Simulation summary

RhSi (space group Pnma), Cr migration by the vacancy mechanism, on Rh's site, paired with a vacancy of Rh, axes b < a < c, rich limits set by the pure elements or spontaneous vacancies, ignoring other compounds / optB86b-vdW on r2SCAN geometries (remark: the same calculation in r2SCAN missed its lab check; an upper bound; diffusion in real samples may be far faster) / activation energy for diffusion including vacancy formation in the rhodium-rich limit: 5.37 eV / activation energy for diffusion including vacancy formation in the silicon-rich limit: 3.80 eV
nickel disilicide (space group Fm-3m, cubic), tungsten diffusing by the vacancy mechanism, on Ni's site, paired with a vacancy of Ni, rich limits set by the pure elements or spontaneous vacancies, ignoring other compounds / optB86b-vdW on r2SCAN geometries (remark: the same calculation in r2SCAN missed its lab check; diffusion in real samples may be far faster) / activation energy for diffusion including vacancy formation in the nickel-rich limit: 5.14 eV / activation energy for diffusion including vacancy formation in the silicon-rich limit: 4.16 eV
divanadium nitride (space group P-31m, trigonal), tantalum diffusing by the vacancy mechanism, on V's site, paired with a vacancy of V, rich limits set by the pure elements or spontaneous vacancies, ignoring other compounds / DFT-r2SCAN (remark: this method missed its lab check; diffusion in real samples may be far faster) / activation energy for diffusion including vacancy formation in the vanadium-rich limit: 5.33 eV / activation energy for diffusion including vacancy formation in the nitrogen-rich limit: 3.68 eV
AlTa2C (space group P63/mmc, hexagonal), germanium diffusing by the vacancy mechanism, on Al's site, paired with a vacancy of Al / DFT-r2SCAN (remark: this method missed its lab check; diffusion in real samples may be far faster) / activation energy of diffusion with equilibrium vacancies, referenced to bulk Al: 3.41 eV
Ir (space group Fm-3m), Be migration by the vacancy mechanism, on Ir's site, paired with a vacancy of Ir / RPBE on r2SCAN geometries (remark: the same calculation in r2SCAN missed its lab check on differences between solutes) / activation energy for diffusion including vacancy formation, thermal equilibrium vacancies: 3.19 eV / activation energy of diffusion at a fixed vacancy concentration: 1.71 eV
molybdenum monocarbide (space group P-6m2, hexagonal), chromium diffusing by the vacancy mechanism, on Mo's site, paired with a vacancy of Mo, rich limits set by the pure elements or spontaneous vacancies, ignoring other compounds / PBEsol on r2SCAN geometries (remark: the same calculation in r2SCAN missed its lab check; diffusion in real samples may be far faster) / activation energy for diffusion including vacancy formation in the molybdenum-rich limit: 9.39 eV / activation energy for diffusion including vacancy formation in the carbon-rich limit: 8.94 eV
AlOs (space group Pm-3m, cubic), cobalt diffusing by the vacancy mechanism, on Os's site, paired with a vacancy of Os, rich limits set by the pure elements or spontaneous vacancies, ignoring other compounds / optB86b-vdW on r2SCAN geometries (remark: the same calculation in r2SCAN missed its lab check; an upper bound; diffusion in real samples may be far faster) / activation energy for diffusion including vacancy formation in the osmium-rich limit: 4.15 eV / activation energy for diffusion including vacancy formation in the aluminum-rich limit: 3.41 eV
zirconium carbide (space group Fm-3m, cubic), osmium diffusing by the vacancy mechanism, on C's site, paired with a vacancy of C, rich limits set by the pure elements or spontaneous vacancies, ignoring other compounds / PBEsol on r2SCAN geometries (remark: the same calculation in r2SCAN missed its lab check; diffusion in real samples may be far faster) / activation energy for diffusion including vacancy formation in the zirconium-rich limit: 1.28 eV / activation energy for diffusion including vacancy formation in the carbon-rich limit: 2.25 eV
palladium silicide (space group P-62m, hexagonal), niobium diffusing by the vacancy mechanism, on Pd's site, paired with a vacancy of Pd, rich limits set by the pure elements or spontaneous vacancies, ignoring other compounds / PBEsol on r2SCAN geometries (remark: the same calculation in r2SCAN missed its lab check; diffusion in real samples may be far faster) / activation energy for diffusion including vacancy formation in the palladium-rich limit: 3.47 eV / activation energy for diffusion including vacancy formation in the silicon-rich limit: 2.32 eV
Al3Ru2 (space group I4/mmm, tetragonal), indium diffusing by the vacancy mechanism, on Ru's site, paired with a vacancy of Ru, rich limits set by the pure elements or spontaneous vacancies, ignoring other compounds / PBEsol on r2SCAN geometries (remark: the same calculation in r2SCAN missed its lab check; an upper bound; diffusion in real samples may be far faster) / activation energy for diffusion including vacancy formation in the ruthenium-rich limit: 5.42 eV / activation energy for diffusion including vacancy formation in the aluminum-rich limit: 3.75 eV
RhAl (space group Pm-3m), Zr migration by the vacancy mechanism, on Rh's site, paired with a vacancy of Rh, rich limits set by the pure elements or spontaneous vacancies, ignoring other compounds / RPBE on r2SCAN geometries (remark: the same calculation in r2SCAN missed its lab check; may not be converged with the cell's size; an upper bound; diffusion in real samples may be far faster) / activation energy for diffusion including vacancy formation in the rhodium-rich limit: 4.71 eV / activation energy for diffusion including vacancy formation in the aluminum-rich limit: 3.12 eV
titanium diboride (space group P6/mmm, hexagonal), manganese diffusing by the vacancy mechanism, on Ti's site, paired with a vacancy of Ti, rich limits set by the pure elements or spontaneous vacancies, ignoring other compounds / PBEsol on r2SCAN geometries (remark: the same calculation in r2SCAN missed its lab check; may not be converged with the cell's size; diffusion in real samples may be far faster) / activation energy for diffusion including vacancy formation in the titanium-rich limit: 10.94 eV / activation energy for diffusion including vacancy formation in the boron-rich limit: 7.55 eV
rhenium (space group P63/mmc, hexagonal), yttrium diffusing by the vacancy mechanism, on Re's site, paired with a vacancy of Re / PBEsol on r2SCAN geometries (remark: the same calculation in r2SCAN missed its lab check on differences between solutes; may not be converged with the cell's size) / activation energy for diffusion including vacancy formation, thermal equilibrium vacancies: 4.32 eV / activation energy of diffusion at a fixed vacancy concentration: 0.82 eV
VN (space group P-6m2), Ag migration by the vacancy mechanism, on N's site, paired with a vacancy of N, rich limits set by the pure elements or spontaneous vacancies, ignoring other compounds / optB86b-vdW on r2SCAN geometries (remark: the same calculation in r2SCAN missed its lab check; an upper bound; diffusion in real samples may be far faster) / activation energy for diffusion including vacancy formation in the vanadium-rich limit: 3.45 eV / activation energy for diffusion including vacancy formation in the nitrogen-rich limit: 6.19 eV
tantalum nitride (space group P-6m2, hexagonal), antimony diffusing by the vacancy mechanism, on N's site, paired with a vacancy of N, rich limits set by the pure elements or spontaneous vacancies, ignoring other compounds / DFT-r2SCAN (remark: this method missed its lab check; a structure wasn't relaxed in its final electronic state; diffusion in real samples may be far faster) / activation energy for diffusion including vacancy formation in the tantalum-rich limit: 6.69 eV / activation energy for diffusion including vacancy formation in the nitrogen-rich limit: 9.34 eV
trimolybdenum silicide (space group Pm-3n, cubic), silver diffusing by the vacancy mechanism, on Mo's site, paired with a vacancy of Mo, rich limits set by the pure elements or spontaneous vacancies, ignoring other compounds / RPBE on r2SCAN geometries (remark: the same calculation in r2SCAN missed its lab check; an upper bound; diffusion in real samples may be far faster) / activation energy for diffusion including vacancy formation in the molybdenum-rich limit: 3.73 eV / activation energy for diffusion including vacancy formation in the silicon-rich limit: 3.32 eV
RuAl (space group Pm-3m), Mo migration by the vacancy mechanism, starting from Mo on Ru's site and a vacancy of Ru, whose lowest pair has Mo moved to Al's site, rich limits set by the pure elements or spontaneous vacancies, ignoring other compounds / optB86b-vdW on r2SCAN geometries (remark: the same calculation in r2SCAN missed its lab check; an upper bound; diffusion in real samples may be far faster) / activation energy for diffusion including vacancy formation in the ruthenium-rich limit: 3.81 eV / activation energy for diffusion including vacancy formation in the aluminum-rich limit: 2.55 eV
nickel monoaluminide (space group Pm-3m, cubic), yttrium diffusing by the vacancy mechanism, on Al's site, paired with a vacancy of Al, rich limits set by the pure elements or spontaneous vacancies, ignoring other compounds / DFT-r2SCAN (remark: this method missed its lab check; diffusion in real samples may be far faster) / activation energy for diffusion including vacancy formation in the nickel-rich limit: 2.58 eV / activation energy for diffusion including vacancy formation in the aluminum-rich limit: 3.64 eV
molybdenum disilicide (space group I4/mmm, tetragonal), cadmium diffusing by the vacancy mechanism, on Si's site, paired with a vacancy of Si, rich limits set by the pure elements or spontaneous vacancies, ignoring other compounds / optB86b-vdW on r2SCAN geometries (remark: the same calculation in r2SCAN missed its lab check; may not be converged with the cell's size; diffusion in real samples may be far faster) / activation energy for diffusion including vacancy formation in the molybdenum-rich limit: 2.37 eV / activation energy for diffusion including vacancy formation in the silicon-rich limit: 3.06 eV
tungsten carbide (space group P-6m2, hexagonal), zinc diffusing by the vacancy mechanism, on W's site, paired with a vacancy of W, rich limits set by the pure elements or spontaneous vacancies, ignoring other compounds / optB86b-vdW on r2SCAN geometries (remark: the same calculation in r2SCAN missed its lab check; diffusion in real samples may be far faster) / activation energy for diffusion including vacancy formation in the tungsten-rich limit: 9.16 eV / activation energy for diffusion including vacancy formation in the carbon-rich limit: 8.67 eV
molybdenum phosphide (space group P-6m2, hexagonal), silver diffusing by the vacancy mechanism, on P's site, paired with a vacancy of P, rich limits set by the pure elements or spontaneous vacancies, ignoring other compounds / PBEsol on r2SCAN geometries (remark: the same calculation in r2SCAN missed its lab check; diffusion in real samples may be far faster) / activation energy for diffusion including vacancy formation in the molybdenum-rich limit: 3.42 eV / activation energy for diffusion including vacancy formation in the phosphorus-rich limit: 4.95 eV
ruthenium monosilicide (space group Pm-3m, cubic), aluminum diffusing by the vacancy mechanism, on Si's site, paired with a vacancy of Si, rich limits set by the pure elements or spontaneous vacancies, ignoring other compounds / optB86b-vdW on r2SCAN geometries (remark: the same calculation in r2SCAN missed its lab check; diffusion in real samples may be far faster) / activation energy for diffusion including vacancy formation in the ruthenium-rich limit: 2.40 eV / activation energy for diffusion including vacancy formation in the silicon-rich limit: 3.00 eV
hafnium (space group P63/mmc, hexagonal), lanthanum diffusing by the vacancy mechanism, on Hf's site, paired with a vacancy of Hf / RPBE on r2SCAN geometries (remark: the same calculation in r2SCAN missed its lab check on differences between solutes) / activation energy for diffusion including vacancy formation, thermal equilibrium vacancies: 2.89 eV / activation energy of diffusion at a fixed vacancy concentration: 0.64 eV
HfC (space group Fm-3m), Re migration by the vacancy mechanism, on Hf's site, paired with a vacancy of Hf, rich limits set by the pure elements or spontaneous vacancies, ignoring other compounds / RPBE on r2SCAN geometries (remark: the same calculation in r2SCAN missed its lab check; a lower path may be missing; diffusion in real samples may be far faster) / activation energy for diffusion including vacancy formation in the hafnium-rich limit: 11.41 eV / activation energy for diffusion including vacancy formation in the carbon-rich limit: 10.29 eV
scandium trialuminide (space group Pm-3m, cubic), calcium diffusing by the vacancy mechanism, on Al's site, paired with a vacancy of Al, rich limits set by the pure elements or spontaneous vacancies, ignoring other compounds / DFT-r2SCAN (remark: this method missed its lab check; diffusion in real samples may be far faster) / activation energy for diffusion including vacancy formation in the aluminum-rich limit: 2.51 eV / activation energy for diffusion including vacancy formation in the scandium-rich limit: 1.86 eV
titanium silicon carbide (space group P63/mmc, hexagonal), scandium diffusing by the vacancy mechanism, on Si's site, paired with a vacancy of Si / optB86b-vdW on r2SCAN geometries (remark: the same calculation in r2SCAN missed its lab check; diffusion in real samples may be far faster) / activation energy of diffusion with equilibrium vacancies, referenced to bulk Si: 3.29 eV
titanium carbide (space group Fm-3m, cubic), beryllium diffusing by the vacancy mechanism, on C's site, paired with a vacancy of C, rich limits set by the pure elements or spontaneous vacancies, ignoring other compounds / optB86b-vdW on r2SCAN geometries (remark: the same calculation in r2SCAN missed its lab check; diffusion in real samples may be far faster) / activation energy for diffusion including vacancy formation in the titanium-rich limit: 2.00 eV / activation energy for diffusion including vacancy formation in the carbon-rich limit: 2.86 eV
TiRu (space group Pm-3m, cubic), antimony diffusing by the vacancy mechanism, on Ti's site, paired with a vacancy of Ti, rich limits set by the pure elements or spontaneous vacancies, ignoring other compounds / optB86b-vdW on r2SCAN geometries (remark: the same calculation in r2SCAN missed its lab check; diffusion in real samples may be far faster) / activation energy for diffusion including vacancy formation in the ruthenium-rich limit: 4.36 eV / activation energy for diffusion including vacancy formation in the titanium-rich limit: 5.88 eV
nickel monosilicide (space group Pnma, orthorhombic), rhodium diffusing by the vacancy mechanism, on Ni's site, paired with a vacancy of Ni, axes b < a < c, rich limits set by the pure elements or spontaneous vacancies, ignoring other compounds / optB86b-vdW on r2SCAN geometries (remark: the same calculation in r2SCAN missed its lab check; diffusion in real samples may be far faster) / activation energy for diffusion including vacancy formation in the nickel-rich limit: 4.36 eV / activation energy for diffusion including vacancy formation in the silicon-rich limit: 3.38 eV
tungsten (space group Pm-3n, cubic), beryllium diffusing by the vacancy mechanism, on W's site, paired with a vacancy of W / optB86b-vdW on r2SCAN geometries (remark: the same calculation in r2SCAN missed its lab check on differences between solutes) / activation energy for diffusion including vacancy formation, thermal equilibrium vacancies: 5.96 eV / activation energy of diffusion at a fixed vacancy concentration: 2.35 eV
gold (space group Fm-3m, cubic), silver diffusing by the vacancy mechanism, on Au's site, paired with a vacancy of Au / PBEsol on r2SCAN geometries (remark: the same calculation in r2SCAN missed its lab check on differences between solutes) / activation energy for diffusion including vacancy formation, thermal equilibrium vacancies: 1.35 eV / activation energy of diffusion at a fixed vacancy concentration: 0.69 eV
molybdenum mononitride (space group Pnma, orthorhombic), zinc diffusing by the vacancy mechanism, on Mo's site, paired with a vacancy of Mo, axes b < c < a, rich limits set by the pure elements or spontaneous vacancies, ignoring other compounds / RPBE on r2SCAN geometries (remark: the same calculation in r2SCAN missed its lab check; the perfect host can distort, which makes this less sure; a structure wasn't relaxed in its final electronic state; diffusion in real samples may be far faster) / activation energy for diffusion including vacancy formation in the molybdenum-rich limit: 3.12 eV / activation energy for diffusion including vacancy formation in the nitrogen-rich limit: 2.68 eV